Calculated properties

r²SCAN gives an In atom (bonded to 5 O and 1 H; to 6 O without the defect; 2.05 Å from the defect) at an O vacancy holding one H (charge -1; as H on metal; the missing O was bonded to 4 In; nearest metals In at 2.0 Å, In at 2.2 Å, In at 2.3 Å, In at 2.6 Å and Zn at 3.5 Å) in amorphous ternary oxide containing indium and zinc in a mole ratio of 2 to 1 (remark: not checked against measurements; a learned potential made the glass; it may ionize in a larger cell; metals trap two of the electrons, and in HSE06 such forms are almost never as stable as charge +1; without the cell's charged background, about 0.2 eV higher per unit of positive charge; with the core hole its sign may differ) an In 1s binding energy shift without final-state effects, relative to the In average in the defect-free film of 0.23 eV and an initial-state chemical shift of the In 1s XPS binding energy from the same atom's defect-free value of 0.20 eV.

HSE06 ΔSCF on r2SCAN+rVV10 geometries predicts that a C atom (in a molecule with no bond to the surface; bonded to 2 H and 2 C; one of 2 alike) of intact adsorbed Ru(EtCp)2 on a-HfO₂ functionalized with OH at 6.7 groups/nm² (areal coverage of 0.84 per square nanometer) (remark: its lab check passed, but had no case like this; one small patch, and a learned potential made the glass) has a C 1s BE (vs. E_vac of the adsorbate-free surface, one-point calibration to experiment) of 289.72 eV.

RPBE gives Pb/Rh(110) (single adatom) (remark: the same calculation in r2SCAN+rVV10 missed its lab check on barriers) an Ed (hopping, easiest direction) of 0.289 eV, a second-lowest directional hopping barrier for surface diffusion of 0.904 eV and an exchange diffusion barrier with a surface atom of 0.902 eV.

rev-vdW-DF2//r2SCAN+rVV10 gives iPrOH adsorbed on Si(100)-(2×1), with one F on each dimer atom (coverage 0.85 per nm², intact) (remark: not checked against measurements) an energy of adsorption, negative when adsorption is favorable of -0.56 eV.

r2SCAN+rVV10 predicts that the band of the antisymmetric Hf-N stretch of N bonded to two C and Hf (mixed with the rock of CH3 bonded to N; skeletal bend at N bonded to two C and Hf; 2 modes per cell) at the reacting site after the step O-H* + Hf(NMe2)4 → O-Hf(NMe2)3* + HNMe2 on (101̄0) face of AlN whose topmost Al atoms each carry one OH and whose topmost N atoms each carry one H (cell covering 0.9 square nanometres) (remark: the product may have lower forms) has an average length of the bonds undergoing the stretching vibration of 2.071 Å.

LAK on r2SCAN geometries gives an O atom (neighbours Ga at 1.82 Å (which has 4 O), In at 2.15 Å (4 O), Zn at 2.16 Å (5 O), Zn at 2.28 Å (4 O); 2.67 Å from the defect) at an O vacancy with one H 2.8 Å away (charge 0; as H on metal; the missing O was bonded to 1 In, 1 Ga and 2 Zn; the metals nearest to the vacant site are Ga at 2.0 Å, In at 2.0 Å, Zn at 2.2 Å, Zn at 2.5 Å and In at 3.6 Å) in amorphous In-Ga-Zn oxide (In:Ga:Zn = 3:2:1) (remark: not checked against measurements; a learned potential made the glass; it may ionize in a larger cell; this form is never the stable one in HSE06) a ¹⁷O isotropic hyperfine coupling constant of -36.6 MHz, a principal ¹⁷O HFCC (smallest in magnitude) of -29.1 MHz, a principal ¹⁷O HFCC (middle in magnitude) of -29.6 MHz and a principal value of A(¹⁷O) with the largest magnitude of -51.1 MHz.

r2SCAN+rVV10 predicts that a free-standing (-111) film of 6 cation layers cut from monoclinic (P21/c) ZrO2 (2×1 cell, bare, doped with 2 Al for Zr and 1 O vacancy per 89 Å² cell, dopants in the second cation layer) (remark: this method missed its lab check) has an E(Al in the given layer) − E(Al at the film center) of -0.203 eV per Al.

transition-state theory on rev-vdW-DF2//r2SCAN+rVV10 predicts that the etch step (*Si)3CH + HF(g) → (*Si)3CF + H2(g) (HF replacing H) on H-terminated 4H-SiC(0001̄) (one H per surface C atom) (computational cell spanning 0.98 nm² in the surface plane) (remark: r2SCAN+rVV10 missed its lab check on barriers; on the hexagonally stacked one of this polytype's two terraces) has a log10(r/s⁻¹) for barrier crossing per vacant site from the gas at 1 Torr and 25 °C of -52.6, a log10(r/s⁻¹) for barrier crossing per vacant site from the gas at 1 Torr and 250 °C of -28.3, a log10(r/s⁻¹) for barrier crossing per vacant site from the gas at 1 Torr and 600 °C of -15.2 and a log₁₀[k(25 °C)/s⁻¹] for reaction from the adsorbed complex of -46.3.